Simulation summary

Within LAK on r2SCAN geometries, an O atom (bonded to 2 In and 1 Ga; 3.71 Å from the defect) at interstitial H (charge -1; as a hydroxyl; nearest metals Zn at 2.5 Å, In at 2.5 Å, In at 2.7 Å, Zn at 2.7 Å and Zn at 2.8 Å) in a-InGaZnO₄ obtained at a quenching rate of 270 K ps⁻¹ (remark: such values missed their lab check; a learned potential made the glass; the structure isn't a minimum in HSE06; it may ionize in a larger cell; metals trap two of the electrons, and in HSE06 such forms are almost never as stable as charge +1; includes a lasting rearrangement of the glass) is found to have a ¹⁷O QCC (C_Q) of 5.32 MHz.